Simulation summary

According to ωB97M-V/SMD//B3LYP-D4, the first intermediate in the aqueous cleavage of the Si-Si bond of SiH(SiH3)(OH)-SiH3 (a cluster model of silicon) by OH⁻ (3 further explicit waters, etchant at 1 mol/L, associative path; at this point: adduct) has a Si-Si WBO (bond to leaving group) of 0.94, an IAO atomic charge at the Si centre of 0.75 e and a net atomic charge of the leaving Si from IAO population analysis of 0.32 e.